First-principles data

[hybrid DFT (HSE06)] PtSnS₂Se₂, neutral S-on-Se antisite defect (S(Se)) (next to 1 Pt and 2 Sn) in a sheet, 36-site supercell: z_max − z_min of the atomic positions = 2.902 angstrom, average outward relaxation of the first-neighbor shell around the defect = -0.006 angstrom, maximum change in position of a host atom = 0.037 angstrom
[MACE-MPA-0 (machine-learned potential)] tetragonal ordered Ta₂W₀.₅Mo₂.₅ in P4/mmm, tetragonal: average volume per atom = 17 A^3/atom
[DFT (r2SCAN)] tetragonal ordered Sc₀.₅Ga₀.₂₅Al₀.₂₅N in I4̄, tetragonal, neutral native N interstitial (Nᵢ), 32-site supercell: total spin moment per cell = 1 Bohr magnetons, maximum spin magnetic moment on a single atom = 0.180 Bohr magnetons
[DFT-LDA] tetragonal Cr₈V in I4/mmm, tetragonal: N(E) within ~0.2 eV of E_F = 0.608 states/eV per atom
[DFT (PBEsol)] monoclinic Al₃Ga₃Sb₂PAs₃(010) surface in Cm, monoclinic, 18.4 Å thick: electron affinity χ = 4.3 eV
[DFT (PBEsol)] tetragonal Al₄PtIr₃ in P4/mmm, tetragonal, neutral Pt monovacancy (V(Pt)), supercell size: 32 atoms, reference: pure elements: defect formation energy = 1.8 eV
[PET-OMAD-S (machine-learned potential)] trigonal Al₅CuTi₄ in P3m1, trigonal, substitutional Zn impurity at the Al site (Zn(Al)) (site 4 of 5), site fraction 1/20: energy of substitution = 0.3 eV
[DFT (PBEsol)] Y₂GeCl₂, neutral Cl-on-Ge antisite defect (Cl(Ge)) in a sheet, supercell size: 45 atoms, reference: pure elements: defect formation energy = -1.5 eV
[mBEEF] tetragonal Al₅PtTi in P4/mmm, tetragonal, substitutional Si impurity at the Al site (Si(Al)) (12-fold site), site fraction 1/20: energy of substitution = 0.8 eV
[SG4] HfZrRh2Cu2Zn2 in C222: N(E) within ~0.4 eV of E_F = 0.575 states/eV per atom
[HSEsol] Sr2CaI6, sheet: calculated maximum gap around the Fermi energy = 5.204 eV, calculated electronic gap between occupied and empty levels = 5.204 eV
[DFT (r2SCAN)] monoclinic ZnMgGe₃O₈ in Cm, monoclinic, neutral Ge monovacancy (V(Ge)) (site 1 of 2), 26-site supercell: total spin moment per cell = 4 Bohr magnetons, maximum spin magnetic moment on a single atom = 0.644 Bohr magnetons
[DFT (PBEsol)] orthorhombic ordered Cd₀.₈Hg₀.₂S₀.₂Se₀.₈ in Imm2, orthorhombic: average volume per atom = 28 A^3/atom
[hybrid DFT (HSE06)] tetragonal NbHf₂C₃(001) surface in I4/mmm, tetragonal, 6.8 Å thick (remark: doubtful: it includes the strain energy of another functional's geometry): specific surface energy = 1.8 J/m²
[DFT (r2SCAN)] tetragonal In₉Sc₂Ca in P4/mmm, tetragonal, neutral interstitial H atom (Hᵢ), 24-site supercell: maximum change in position of a host atom = 0.243 angstrom
[DFT (PBEsol)] tetragonal HgMnC₄N₄Se₄ in I4̄, tetragonal, substitutional B impurity at the C site (B(C)), site fraction 1/8: total spin moment per cell = 9 Bohr magnetons, maximum spin magnetic moment on a single atom = 3.835 Bohr magnetons
[hybrid DFT (HSE06)] tetragonal SiS2 in I-42d, Ge substituting for Si, 1 in 16: a = 5.602 angstrom, lattice constant c = 8.692 angstrom, mean distance between the dopant and its 4 nearest neighbours = 2.225 angstrom, relative change in volume per atom = 0.568 %
[DFT (r2SCAN)] rhombohedral Ga₂InLa₄ in R3̄m, rhombohedral, substitutional Mg impurity at the In site (Mg(In)), site fraction 1/4: N(E) within ~0.4 eV of E_F = 0.878 states/eV per atom
[WC] PdNi4S8 in F-43m, (001) surface, 4.7 Å film: electron affinity χ = 5.2 eV
[HSEsol] SnGe4S2Te3 in Cm, O substituting for S (3-fold site), 1 in 6 (remark: doubtful: the cells may differ in a second way, such as a distortion that only some of them made, so their differences needn't come from the stated change): calculated maximum gap around the Fermi energy = 1.068 eV, calculated electronic gap between occupied and empty levels = 1.068 eV
[DFT (r2SCAN)] Mg3PdGa in Pmmn: E_form = -0.4 eV/atom
[DFT (PBEsol)] orthorhombic Sc₄Y₃N₇ in Immm, orthorhombic, neutral Y monovacancy (V(Y)) (site 2 of 2), 28-site supercell: total spin moment per cell = 0.959 Bohr magnetons, maximum spin magnetic moment on a single atom = 0.214 Bohr magnetons
[hybrid DFT (HSE06)] tetragonal Cu₂Rh₄Sc₂B in I4/mmm, tetragonal, substitutional Ga impurity at the B site (Ga(B)), site fraction 1/4: energy of substitution = 2.0 eV
[SevenNet-l3i5 (machine-learned potential)] orthorhombic AlZnLa(100) surface in Pnma, orthorhombic, 11.5 Å thick: specific surface energy = 0.9 J/m²